{"compound": "amorphous In-Ga-Zn-O (In:Ga:Zn = 2:3:1)", "system": "O atom (bonded to 2 In and 1 Ga; 3.68 Å from the defect) at an O vacancy (charge +2; the missing O was bonded to 1 In and 2 Ga; nearest metals In at 2.1 Å, Ga at 2.3 Å, Ga at 2.5 Å, Ga at 2.6 Å and Ga at 3.5 Å)", "method": "r2SCAN meta-GGA", "remark": "such values missed their lab check; a learned potential made the glass", "quadrupole coupling C_Q of ¹⁷O [MHz]": 4.98, "field-gradient asymmetry η": 0.56}
{"compound": "amorphous In-Ga-Zn-O (In:Ga:Zn = 4:1:1)", "system": "O atom (bonded to 4 In at 2.10 to 2.23 Å), pristine, quenched model 2", "method": "r2SCAN meta-GGA", "remark": "such values missed their lab check; a learned potential made the glass; the sign means little, as η is near 1", "quadrupole coupling C_Q of ¹⁷O [MHz]": -2.61, "field-gradient asymmetry η": 0.97}
{"compound": "amorphous gallium zinc oxide with an atomic Ga:Zn ratio of 1:1", "system": "O atom (bonded to 2 Ga and 1 Zn at 1.86 to 1.93 Å), pristine, quenched model 2", "method": "HSE06 on r2SCAN geometries", "remark": "such values missed their lab check; a learned potential made the glass", "quadrupole coupling C_Q of ¹⁷O [MHz]": 5.04}
{"compound": "amorphous In-Ga-Zn oxide (In:Ga:Zn = 1:3:2)", "system": "O atom (bonded to 2 Ga and 1 Zn at 1.86 to 1.98 Å) (the higher in coupling of 2 such), defect-free, quenched sample 4", "method": "HSE06 on r2SCAN geometries", "remark": "such values missed their lab check; a learned potential made the glass", "quadrupole coupling C_Q of ¹⁷O [MHz]": 6.50}
{"compound": "amorphous indium gallium oxide with an atomic In:Ga ratio of 1:5", "system": "O atom (bonded to 3 Ga; 2.88 Å from the defect) at interstitial H (charge +1; as a hydroxyl; nearest metals Ga at 2.4 Å, Ga at 2.5 Å, In at 2.7 Å, Ga at 2.8 Å and Ga at 3.0 Å)", "method": "LAK on r2SCAN geometries", "remark": "such values missed their lab check; a learned potential made the glass", "quadrupole coupling C_Q of ¹⁷O [MHz]": 6.78}
{"compound": "amorphous In-Ga-Zn-O (In:Ga:Zn = 10:1:1)", "system": "O atom (bonded to 3 In; 2.83 Å from the defect) at interstitial H (charge -1; as a hydroxyl; nearest metals Zn at 2.5 Å, In at 2.6 Å, In at 2.7 Å, In at 3.4 Å and In at 3.6 Å)", "method": "HSE06 on r2SCAN geometries", "remark": "such values missed their lab check; a learned potential made the glass; it may ionize in a larger cell; metals trap two of the electrons, and in HSE06 such forms are almost never as stable as charge +1; includes a lasting rearrangement of the glass", "quadrupole coupling C_Q of ¹⁷O [MHz]": 3.13}
{"compound": "amorphous gallium zinc oxide with an atomic Ga:Zn ratio of 5:1", "system": "O atom (bonded to 2 Ga and 1 Zn; to 3 Ga and 1 Zn without the defect; 2.33 Å from the defect) at an O vacancy holding one H (charge -1; as H on metal; the missing O was bonded to 2 Ga and 2 Zn; nearest metals Ga at 1.4 Å, Ga at 1.7 Å, Ga at 2.1 Å, Ga at 3.0 Å and Ga at 3.6 Å)", "method": "r2SCAN meta-GGA", "remark": "such values missed their lab check; a learned potential made the glass; metals trap two of the electrons, and in HSE06 such forms are almost never as stable as charge +1", "quadrupole coupling C_Q of ¹⁷O [MHz]": 5.22, "field-gradient asymmetry η": 0.53}
{"compound": "amorphous In-Ga-Zn-O (In:Ga:Zn = 3:1:1)", "system": "O atom (bonded to 1 In and 2 Ga at 1.83 to 2.21 Å), pristine, quenched model 3", "method": "LAK on r2SCAN geometries", "remark": "such values missed their lab check; a learned potential made the glass", "quadrupole coupling C_Q of ¹⁷O [MHz]": 4.57}
{"compound": "amorphous In-Ga-Zn-O (In:Ga:Zn = 1:1:2)", "system": "O atom (bonded to 1 In and 3 Zn; 3.53 Å from the defect) at interstitial H (charge +1; as a hydroxyl; nearest metals Zn at 2.5 Å, Zn at 2.6 Å, In at 2.8 Å, Zn at 2.8 Å and Zn at 2.9 Å)", "method": "LAK on r2SCAN geometries", "remark": "such values missed their lab check; a learned potential made the glass", "quadrupole coupling C_Q of ¹⁷O [MHz]": 3.93}
{"compound": "amorphous indium gallium oxide with an atomic In:Ga ratio of 1:1", "system": "O atom (bonded to 1 In and 2 Ga at 1.87 to 2.06 Å), pristine, quenched model 3", "method": "HSE06 on r2SCAN geometries", "remark": "such values missed their lab check; a learned potential made the glass", "quadrupole coupling C_Q of ¹⁷O [MHz]": 4.10}
{"compound": "amorphous gallium zinc oxide with an atomic Ga:Zn ratio of 1:2", "system": "O atom (bonded to 3 Ga at 1.83 to 2.08 Å), pristine, quenched model 1", "method": "HSE06 on r2SCAN geometries", "remark": "such values missed their lab check; a learned potential made the glass", "quadrupole coupling C_Q of ¹⁷O [MHz]": 5.55}
{"compound": "amorphous In-Ga-Zn oxide (In:Ga:Zn = 5:1:6)", "system": "O atom (bonded to 3 In and 1 Zn; 3.82 Å from the defect) at interstitial H (charge -1; as H on metal; nearest metals In at 1.8 Å, Zn at 2.2 Å, Zn at 2.5 Å, Zn at 3.2 Å and In at 3.3 Å)", "method": "HSE06 on r2SCAN geometries", "remark": "such values missed their lab check; a learned potential made the glass; usually not the lowest form at this charge", "quadrupole coupling C_Q of ¹⁷O [MHz]": -1.92}
{"compound": "amorphous In-Ga-Zn oxide (In:Ga:Zn = 3:1:2)", "system": "O atom (bonded to 2 In and 1 Zn; to 3 In and 1 Zn without the defect; 2.50 Å from the defect) at an O vacancy (charge +2; the missing O was bonded to 2 In and 1 Ga; nearest metals In at 2.3 Å, In at 2.4 Å, Ga at 2.6 Å, Zn at 3.4 Å and Ga at 3.5 Å)", "method": "r2SCAN meta-GGA", "remark": "such values missed their lab check; a learned potential made the glass", "quadrupole coupling C_Q of ¹⁷O [MHz]": 5.02, "field-gradient asymmetry η": 0.30}
{"compound": "amorphous In-Ga-Zn oxide (In:Ga:Zn = 2:2:1)", "system": "O atom (bonded to 2 In and 1 Ga; 3.85 Å from the defect) at interstitial H (charge +1; as a hydroxyl; nearest metals Ga at 2.3 Å, Ga at 2.5 Å, Zn at 2.6 Å, In at 2.7 Å and Zn at 3.2 Å)", "method": "LAK on r2SCAN geometries", "remark": "such values missed their lab check; a learned potential made the glass", "quadrupole coupling C_Q of ¹⁷O [MHz]": 3.33}
{"compound": "amorphous InGaZnO4", "system": "O atom (bonded to 1 Ga and 2 Zn; to 1 In, 1 Ga and 2 Zn without the defect; 2.96 Å from the defect) at an O vacancy holding one H (charge -1; as H on metal; the missing O was bonded to 1 Ga and 2 Zn; nearest metals Ga at 1.7 Å, Zn at 1.9 Å, Zn at 2.1 Å, Ga at 3.2 Å and Ga at 3.6 Å)", "method": "HSE06 on r2SCAN geometries", "remark": "such values missed their lab check; a learned potential made the glass; it may ionize in a larger cell; metals trap two of the electrons, and in HSE06 such forms are almost never as stable as charge +1", "quadrupole coupling C_Q of ¹⁷O [MHz]": 4.00}
{"compound": "amorphous In-Ga-Zn oxide (In:Ga:Zn = 4:2:3)", "system": "O atom (bonded to 1 In, 1 Ga and 2 Zn; 2.50 Å from the defect) at interstitial H (charge -1; as a hydroxyl; nearest metals In at 2.3 Å, Zn at 2.5 Å, In at 2.6 Å, Zn at 2.8 Å and In at 2.9 Å)", "method": "LAK on r2SCAN geometries", "remark": "such values missed their lab check; a learned potential made the glass; metals trap two of the electrons, and in HSE06 such forms are almost never as stable as charge +1; includes a lasting rearrangement of the glass", "quadrupole coupling C_Q of ¹⁷O [MHz]": -2.69}